When ScBSb2 (Amm2) is calculated with PBE, the DOS within ~0.4 eV of EF is 0.488 states/eV per atom.
We ran PBE on FeCo3S8 (R-3) and found that its DOS within ~0.4 eV of EF is 0.430 states/eV per atom, its spin polarization near EF is 61.76 % and its highest spin magnetic moment among all atomic sites is 0.842 μ_B.